Computed values

We ran LAK on Mg<sub>3</sub>Zr<sub>3</sub>Tl<sub>2</sub> (No. 38) and found that its computed VBM–CBM gap is 0.00 eV.

We ran PET-MAD-S 1.6+D3(BJ) (machine-learned potential) on BiSb<sub>3</sub>Se<sub>2</sub>Te<sub>4</sub> (No. 8) and found that its average volume per atom is 31.4 A^3/atom.

We ran PET-OMAD-S (machine-learned potential) on Pt<sub>2</sub>AgZn (No. 123) and found that its average volume per atom is 14.8 A^3/atom.

When NaBiO3 (R-3) (on the lattice of NaNbO3) is calculated with PBEsol (remark: doubtful), the directionally averaged hole effective mass (harmonic mean) is 3.501 m_0.

We ran rev-vdW-DF2 on HfZrNbN<sub>3</sub> (No. 44) (+1.6% biaxial strain in (001), no Poisson relaxation) and found that its computed VBM–CBM gap is 0.00 eV.

When a free-standing 2D crystal of WSe<sub>2</sub> (in the unit cell of WS<sub>2</sub>) is calculated with revPBE, the ionization potential (IP) is 4.85 eV.

When AlScHf<sub>2</sub>O<sub>7</sub> (No. 5) is calculated with MACE-MPA-0+D3(BJ) (machine-learned potential), the ΔE<sub>f</sub> is -3.53 eV per atom.

When Se<sub>3</sub>Cl<sub>2</sub> (No. 14) (uniaxial [100] strain of +2.4%) is calculated with HSE06@PBE, the computed minimum direct band gap is 2.398 eV.

We ran r2SCAN on wurtzite AlN (ε<sub>biax</sub> = +1% in the (0001) plane) and found that its total energy per atom referenced to zero strain is 3.100 meV per atom and its average in-plane stress (σ<sub>xx</sub> + σ<sub>yy</sub>)/2 (tensile > 0) is 4.694 GPa.

When AuTlAsCl (No. 156) (at a pressure of 4 GPa) is calculated with optB88-vdW (remark: doubtful), the ⟨v<sub>F</sub>⟩ is 2.819 10⁵ m/s.

When Mg<sub>2</sub>SnGeO<sub>6</sub> (No. 146) is calculated with LDA, the computed minimum direct band gap is 2.730 eV.

When a sheet of CdI2 is calculated with PBE, the lowest q = 0 optical phonon frequency ν<sub>opt</sub> (minus sign if imaginary) is 44.61 cm^-1.

When Ta<sub>4</sub>S<sub>3</sub>Se<sub>5</sub> (No. 6) is calculated with PBE+D3(BJ), the average volume per atom is 20.6 A^3/atom.

When WMoS<sub>4</sub> (No. 187) (uniaxial [1-100] strain of -1%) is calculated with PBE+D3(BJ) (remark: without LO-TO splitting), the maximum zone-center phonon frequency (no LO-TO splitting) is 469 cm^-1.

When ZrSe<sub>2</sub> (No. 29) is calculated with rVV10, the average volume per atom is 24.0 A^3/atom.

When tetragonal BaSnF4 is calculated with HSE06@PBE, the computed minimum direct band gap is 4.443 eV.

We ran PBEsol on FePt<sub>3</sub> (No. 123) (at a pressure of 1.5 GPa) and found that its lattice parameter a is 3.858 Å, its lattice constant c is 3.814 Å, its ρ<sub>calc</sub> is 18.75 g/cm^3, its average distance from each atom to its closest neighbor is 2.713 Å, its shortest bond length from Fe to its first coordination sphere is 2.713 Å and its maximum first-shell Fe–neighbour separation r<sub>max</sub> is 2.728 Å. When FePt3 (isoferroplatinum, Pm-3m) at ambient pressure is measured, the density is 18.41 g/cm³ (calculated from X-ray cell).

When ScAlN<sub>2</sub> (No. 123) (uniaxial [100] strain of +2%, laterally clamped) is calculated with PET-OMat-S (machine-learned potential) (remark: without LO-TO splitting), the maximum zone-center phonon frequency (no LO-TO splitting) is 621 cm^-1.

We ran PET-MAD-S 1.6 (machine-learned potential) on Na<sub>6</sub>NP (No. 187) and found that its second-order elastic constant C<sub>11</sub> is 36.74 GPa, its second-order elastic constant C<sub>12</sub> is 40.00 GPa, its second-order elastic constant C<sub>13</sub> is 4.82 GPa, its second-order elastic constant C<sub>33</sub> is 83.01 GPa and its second-order elastic constant C<sub>44</sub> is 6.30 GPa.

When LaNO<sub>4</sub> (No. 141) is calculated with PBE, the lattice parameter a is 7.089 Å, the lattice constant c is 6.039 Å, the ρ<sub>calc</sub> is 4.748 g/cm^3 and the average distance from each atom to its closest neighbor is 1.572 Å.

When BaSrO<sub>20</sub> (No. 89) (uniaxial [110] strain of +1%) is calculated with PBE+D3(BJ), the average volume per atom is 13.6 A^3/atom.

We ran PBE on HfCo<sub>6</sub>Ge<sub>6</sub> (No. 191) (uniaxial [1-100] strain of -1.6%) and found that its strain averaged over the two transverse directions is 0.362 %.

When Sb<sub>2</sub>S<sub>3</sub> (No. 12) is calculated with r2SCAN+D4, the computed minimum direct band gap is 1.107 eV. In the lab, Sb2S3 (Pnma) shows a smallest direct gap of 1.72 eV (single crystal, optical absorption).

When La<sub>3</sub>Ta<sub>2</sub>N<sub>3</sub>O<sub>4</sub> (No. 119) is calculated with PBE (remark: doubtful: it includes the strain energy of another functional's geometry), the ΔE<sub>f</sub> is -2.31 eV per atom.